Simulation summary

RPBE//r2SCAN+rVV10 run on Si(100)-(2×1), with one H on each dimer atom, etch step F2(g) → F (on a further Si) + F (on its neighbour Si), with the surface's Si-Si parted (the first reaction of F2 near the Si-Si dimer bond of (*Si)2(*SiH)SiH; doped with As; As in place of a subsurface Si, two bonds from the site), 1.18 nm² cell (remark: not checked against measurements) finished: reaction energy (from the separated reactants to the product) = -5.69 eV
RPBE//rev-vdW-DF2 run on surface decomposition of SiH2Cl* to SiHCl* + H* on the Si termination of NiSi2(111) (remark: not checked against measurements) finished: reaction energy (each species adsorbed separately) = 0.06 eV
r2SCAN+rVV10 run on clean molybdenum (110) surface, reaction [C5H7O2]* + Mo(NMe2)4 → NMe2* + [C5H7O2]Mo(NMe2)3* (Mo(NMe2)4 = tetrakis(dimethylamido)molybdenum) at a full inhibitor layer of acetylacetone (enol) (bound by Hacac → C5H7O2* + ½ H2; 3.3 per nm²), less one molecule per cell,, 1.54 nm² of surface per supercell (remark: not checked against measurements; the reference layer relaxed to a lower form) finished: reaction energy (from the separated reactants to the adsorbed products) = 1.46 eV
rev-vdW-DF2//r2SCAN+rVV10 run on clean ruthenium (0001) surface, reaction NiCp2 → Ni(C5H5)* + C5H5* (NiCp2 = bis(cyclopentadienyl)nickel), 1.01 nm² of surface per supercell (remark: not checked against measurements) finished: reaction energy (from the separated reactants to the adsorbed products, with the surface annealed) = -4.18 eV
RPBE//rev-vdW-DF2 run on SiCl_ads + H_ads → HCl_ads + Si_ads on silicon-terminated PtSi(011) (lattice constants b < a < c) (remark: not checked against measurements) finished: reaction energy (each species adsorbed separately) = 1.59 eV
rev-vdW-DF2 run on CCHC(O)CHCC* dissociation into CCHC(O)CHC* and C* on Rh(211) (remark: not checked against measurements) finished: reaction energy (each species adsorbed separately) = -0.53 eV
HSE06-D3(BJ)//r2SCAN+rVV10 run on amorphous HfO2 surface with an OH density of 6.7 nm⁻², reaction O-H* + MoO2Cl2 → O-MoO2Cl* + HCl, 1.19 nm² of surface per supercell (remark: not checked against measurements; one patch of a glass that a learned potential made) finished: reaction energy (from the separated reactants to the adsorbed products) = -1.25 eV, reaction energy (from the separated reactants to the separated products) = -0.88 eV, desorption energy of the gaseous product = 0.37 eV
RPBE//r2SCAN+rVV10 run on amorphous SiO2 surface with an OH density of 4.1 nm⁻², reaction O-H* + O-Hf(NEt2)3* → (O)2Hf(NEt2)2* + HNEt2 (later ligand exchange; following O-H* + Hf(NEt2)4 → O-Hf(NEt2)3* + HNEt2; the grafted Hf is bonded to one O of the surface), slab model with a 1.45 nm² lateral cell (remark: not checked against measurements; one patch of a glass that a learned potential made) finished: reaction energy (to the separated products, at the best site found) = -0.99 eV
r2SCAN on r2SCAN+rVV10 geometries run on hydrogenated amorphous silicon nitride (a-SiN:H, 20 at.% H, Si44N62H26 supercell), reaction Si-N + NH3 → Si-NH2 + H-N of one molecule with one Si-N bond, single typical site: bond length 1.72 Å, Si under attack with 4 N neighbors, departing N with 3 Si neighbors and angles to the bond of 123° and 147° (remark: the same calculation in r2SCAN+rVV10 missed its lab check on reaction energies; the glass is a bond-switching model; other bonds change too; the attacked bond doesn't fully break) finished: reaction energy (from the free gas and the empty glass, negative if favourable) = 3.22 eV
rev-vdW-DF2//r2SCAN+rVV10 run on θ-TaN(0001), with a full layer of NH in the places of the next N, reaction N-H* + HfCl4 → N-HfCl3* + HCl, 0.89 nm² of surface per supercell (remark: not checked against measurements; its electronic state is in doubt) finished: reaction energy (from the separated reactants to the adsorbed products) = -1.23 eV, reaction energy (from the separated reactants to the separated products) = -0.83 eV, desorption energy of the gaseous product = 0.41 eV
optB88-vdW//rev-vdW-DF2 run on CNH(ads) → NH(ads) + C(ads) on θ-CuAl2(001) with Al termination (remark: not checked against measurements) finished: reaction energy (each species adsorbed separately) = -1.38 eV
rev-vdW-DF2 run on *CH2OH → *HCHO + *H over Ir(111) (remark: not checked against measurements) finished: reaction energy (each species adsorbed separately) = 0.01 eV